{"compound": "tetragonal Mg2GeZnO4", "space_group": "P4mm, #99", "method": "SevenNet-l3i5 (machine-learned potential)", "modulus of rigidity (Hill average) [GPa]": 19.67, "Young's modulus E in the Hill approximation [GPa]": 50.79, "elastic modulus C11 [GPa]": 202.5, "elastic modulus C12 [GPa]": 38.22, "elastic modulus C13 [GPa]": 8.57, "elastic modulus C33 [GPa]": 22.75}
{"compound": "tetragonal KLaAu4O8", "space_group": "I-4, #82", "method": "MACE-MPA-0+D3(BJ) (machine-learned potential)", "modulus of rigidity (Hill average) [GPa]": 35.40, "Young's modulus E in the Hill approximation [GPa]": 93.95, "elastic modulus C11 [GPa]": 117.5, "elastic modulus C12 [GPa]": 59.26, "elastic modulus C13 [GPa]": 67.65, "elastic modulus C33 [GPa]": 228.8}